Calculated properties

Task: estimate the r2SCAN result for antiperovskite Fe3RhN (Pm-3m).
Answer: energy of formation -0.14 eV per atom

Q: What does r2SCAN give for MoSi (P4/nmm, No. 129)?
A: The energy of formation is -0.37 eV per atom.

Task: estimate the r2SCAN result for Li₂GeP₂ (Fdd2, No. 43).
Answer: energy of formation -0.50 eV per atom

Q: What does r2SCAN give for GaAl (Aem2)?
A: The energy of formation is 0.06 eV per atom.

Q: What does HSE06 give for Ca₂ScAsO₆ (R3̄, No. 148)?
A: The energy of formation is -2.71 eV per atom.

Task: estimate the r²SCAN+rVV10 result for MnCrTe₂Cl (R3m, No. 160).
Answer: energy of formation -0.77 eV per atom

Q: What does PBEsol give for Sc₂TaAlC₂ (P6₃/mmc, No. 194)?
A: The energy of formation is -0.68 eV per atom.

Q: What does r2SCAN give for Ca₃Ta₂S₈ (P2₁/c, No. 14)?
A: The energy of formation is -1.67 eV per atom.

Task: estimate the HSE06 result for ThZnSbP (P3m1, No. 156).
Answer: energy of formation -0.76 eV per atom

Q: What does r2SCAN give for Y₂OS₂ (P2₁/c, No. 14)?
A: The energy of formation is -2.95 eV per atom.

Task: estimate the r2SCAN result for Ni₃InSnS₂ (R3̄m, No. 166).
Answer: energy of formation -0.42 eV per atom

Task: estimate the r2SCAN result for InSe (C2/m, No. 12).
Answer: energy of formation -0.65 eV per atom
In the lab, InSe (phase not stated) shows a formation enthalpy of -118 kJ/mol, or -0.6115 eV/atom (powder, 298.15 K, uncertainty 13 kJ/mol, auxiliary data not documented, oxygen combustion calorimetry).

Q: What does r2SCAN give for VMnCo₃Sn (C2/m, No. 12)?
A: The energy of formation is -0.16 eV per atom.

Task: estimate the r²SCAN+rVV10 result for Bi₅CuS₈ (C2/m, No. 12).
Answer: energy of formation -0.41 eV per atom

Task: estimate the r²SCAN+rVV10 result for KNbO₂F₂ (Cmc2₁, No. 36).
Answer: energy of formation -3.15 eV per atom

Q: What does r2SCAN give for Sn₂PS (R3̄m, No. 166)?
A: The energy of formation is -0.17 eV per atom.

Task: estimate the r2SCAN result for KNaTa2S4 (P-3m1).
Answer: energy of formation -1.35 eV per atom

Task: estimate the r2SCAN result for HfTi₂S₆ (C2/m, No. 12).
Answer: energy of formation -1.59 eV per atom

Task: estimate the r2SCAN result for La₂CeO₄Se (P4/mmm, No. 123).
Answer: energy of formation -3.50 eV per atom

Task: estimate the r²SCAN+rVV10 result for NbTeCl (R3m, No. 160).
Answer: energy of formation -1.02 eV per atom

Task: estimate the r²SCAN+rVV10 result for NaAgSn₂Te₄ (R3̄m, No. 166).
Answer: energy of formation -0.40 eV per atom

Task: estimate the HSE06 result for Bi(CO₃)(OH) (P2₁2₁2₁, No. 19).
Answer: energy of formation -1.28 eV per atom

Q: What does r²SCAN+rVV10 give for K2Sn2Si2O7 (P-3m1)?
A: The energy of formation is -2.45 eV per atom.

Task: estimate the r²SCAN+rVV10 result for SmSI (Pmmn).
Answer: energy of formation -2.06 eV per atom